{"compound": "PbO", "space_group": "Pmn21", "method": "r²SCAN and r²SCAN+rVV10", "ωLO,max [1/cm]": 535}
{"compound": "TiSc2O5", "space_group": "Pnma", "method": "r2SCAN", "ωLO,max [1/cm]": 888}
{"compound": "Al5As2PSe3", "space_group": "Pmm2", "method": "r2SCAN", "ωLO,max [1/cm]": 457}
{"compound": "VTaBa2O6", "space_group": "I4/mmm", "method": "r²SCAN+U and HSE06", "ωLO,max [1/cm]": 711}
{"compound": "Ba5Si2N6", "space_group": "P212121", "method": "r2SCAN", "ωLO,max [1/cm]": 820}
{"compound": "CsCl-type CaO", "method": "r2SCAN", "ωLO,max [1/cm]": 540, "experimental value": "CaO (cubic, Fm-3m): zone-centre LO phonon = 575 cm⁻¹ (infrared reflectance)"}
{"compound": "Cr3FeMn2O8", "space_group": "R-3m", "method": "r²SCAN+U and HSE06", "ωLO,max [1/cm]": 685}
{"compound": "ordered RuSe0.5S1.5", "space_group": "P21", "method": "r2SCAN", "ωLO,max [1/cm]": 413}
{"compound": "RuSnMnO6", "space_group": "P42nm", "method": "PBEsol+U", "ωLO,max [1/cm]": 731}
{"compound": "GaNaK2As2", "space_group": "Ibam", "method": "r²SCAN and r²SCAN+rVV10", "ωLO,max [1/cm]": 233}
{"compound": "ZnLiKO2", "space_group": "C2/m", "method": "r2SCAN", "ωLO,max [1/cm]": 648}
{"compound": "MgLa2O2Se2", "space_group": "P-4m2", "method": "r2SCAN", "ωLO,max [1/cm]": 544}
{"compound": "β-Li2SO4", "space_group": "P21/c", "method": "r2SCAN", "ωLO,max [1/cm]": 1227}
{"compound": "SnTiO4", "space_group": "I41md", "method": "r2SCAN", "ωLO,max [1/cm]": 771}
{"compound": "SnAg2SiTe4", "space_group": "Fmm2", "method": "r²SCAN and r²SCAN+rVV10", "ωLO,max [1/cm]": 363}
{"compound": "FeCs4O3", "space_group": "P-1", "method": "r²SCAN+U+rVV10 and HSE06", "ωLO,max [1/cm]": 596}
{"compound": "Sn4SrBa3O12", "space_group": "Pmmm", "method": "r2SCAN", "ωLO,max [1/cm]": 755}
{"compound": "CaMnSe2O8", "space_group": "I-4m2", "method": "r²SCAN+U and HSE06", "ωLO,max [1/cm]": 964}
{"compound": "ordered SiSe1.5S0.5", "space_group": "Cm", "method": "r²SCAN and r²SCAN+rVV10", "ωLO,max [1/cm]": 566}
{"compound": "RbAsO2", "space_group": "Pbcm", "method": "r2SCAN", "ωLO,max [1/cm]": 856}
{"compound": "CuNa2F4", "space_group": "P21/c", "method": "r²SCAN and HSE06", "ωLO,max [1/cm]": 546}
{"compound": "CuGaSnSe4", "space_group": "I-4", "method": "r²SCAN and r²SCAN+rVV10", "ωLO,max [1/cm]": 258}
{"compound": "AlYSe3", "space_group": "Ama2", "method": "r²SCAN and r²SCAN+rVV10", "ωLO,max [1/cm]": 429}
{"compound": "Ba2H3Br", "space_group": "P-3m1", "method": "r2SCAN", "ωLO,max [1/cm]": 996}